Computed values

SnSi4CGe4 [P1, no. 1]
functional: r2SCAN meta-GGA
mean Sn NN distance: 2.273 Å

MgCd3S2Se2 [Amm2, no. 38], neutral Se on the S site (next to 4 Cd), 32-atom simulation cell
functional: HSE06 hybrid DFT
mean radial shift ⟨Δr⟩ of the defect's first neighbours (negative if inward): 0.084 Å
maximum displacement of a host atom from its unrelaxed position: 0.092 Å